First-principles data

compound & symmetry & system & functional & remark & vertical emission energy if radiative (hole capture at charge +2) [eV] & vertical photoionization energy (hole release from charge +3) [eV] \\
\hline
monoclinic HfO2 & P21/c & interstitial Mo, net spin 1 μB at charge +3 and 2 μB at charge +2, in a metastable form at charge +3 & DD-r2SCAN & the host also self-traps holes; such values missed their lab check & 1.95 & 3.92 \\